Calculated properties

When CoRh (R-3m, No. 166) is calculated with vdW-DF-cx, the formation energy is 0.09 eV per atom.
We ran GFN1-xTB (tight binding) on ordered Ge0.625Si0.375 (P3m1, No. 156) (biaxially strained by +0.5% in the (0001) plane) and found that its softest optical mode frequency at q = 0 (negative if unstable) is 47.74 cm^-1.